First-principles data

According to DFT (r2SCAN), Ra₅Sc₄O₁₁ (I4/mmm) has a net spin moment of 0.0 μ_B/atom. At the DFT (r2SCAN) level, Li₂Cr₂CO₂ (R3̄m) shows a net spin moment of 0.0 μ_B/atom. At the DFT (r2SCAN) level, beta-erbium dihydride (remark: 4f moments left out) shows a net spin moment of 0.0 μ_B/atom. According to r²SCAN+rVV10, Na₃AlBr₆ (C2) has a net spin moment of 0.0 μ_B/atom. At the DFT (r2SCAN) level, CsBaPd4As4 (P4/mmm) shows a net spin moment of 0.0 μ_B/atom. At the DFT (r2SCAN) level, AcRu₂C₂ (Fddd) shows a net spin moment of 0.0 μ_B/atom. According to DFT (r2SCAN), NiRhSb2Te2 (Pm) has a net spin moment of 0.0 μ_B/atom. At the DFT (r2SCAN) level, AgSc4InS8 (F-43m) shows a net spin moment of 0.0 μ_B/atom. At the r²SCAN+rVV10 level, Ba₄CuGaSi₂ (Amm2) shows a net spin moment of 0.0 μ_B/atom. At the DFT (r2SCAN) level, NiThN₂ (Cmcm) (remark: the magnetic order is undecided) shows a net spin moment of 0.0 μ_B/atom. According to r²SCAN+rVV10, ThGeSe (I4/mmm) has a net spin moment of 0.0 μ_B/atom. According to DFT (r2SCAN), KCaBi₂O₆ (Pmc2₁) has a net spin moment of 0.0 μ_B/atom. According to r²SCAN+rVV10, LaTa3B2 (P6/mmm) has a net spin moment of 0.0 μ_B/atom. At the DFT (r2SCAN) level, RbHo₃Al₁₀C₁₀ (P2₁/m) (remark: 4f moments left out) shows a net spin moment of 0.0 μ_B/atom. At the DFT (r2SCAN) level, RhZn₂ (Pnma) shows a net spin moment of 0.0 μ_B/atom. At the DFT (r2SCAN) level, Y₂O₂BrCl (P4mm) shows a net spin moment of 0.0 μ_B/atom.